Calculations on a pair made of Au on a lattice site and N on a lattice site in Si (charge 0, spin 1, about C3v symmetry, nucleus: Au with 3 Si at 2.41 Å, part of the defect and with the most spin) with PBEsol on HSE06 geometries (remark: the ground state is unsure) yield a net unpaired spin inside the atomic Voronoi polyhedron of 0.331 electrons.